Within rev-vdW-DF2, an isolated Cu atom on Cl–Si(111) with one Cl bonded to every outermost Si atom (remark: the same calculation in r2SCAN+rVV10 missed its lab check on barriers) is found to have an activation energy for adatom hopping along the easiest direction of 0.108 eV.

The reaction O-H* + SiMe3(NC4H8) → O-SiMe2(NC4H8)* + CH4 (first ligand exchange) on non-crystalline SiO2 with 4.1 surface OH per nm² (surface cell area 1.45 nm²) was studied in ωB97M-V//r2SCAN+rVV10 (remark: not checked against measurements; one patch of a glass that a learned potential made; the reference surface relaxed to a lower form), where its adsorption energy prior to reaction, negative for binding equals -1.09 eV, its E_rxn (separated products vs. separated reactants) equals -1.82 eV, its energy of the separated products relative to the separated reactants, at the best site found equals -2.26 eV, its product-complex energy relative to the separated reactants (products adsorbed, not yet desorbed) equals -1.95 eV and its E_des of the gaseous product equals 0.13 eV.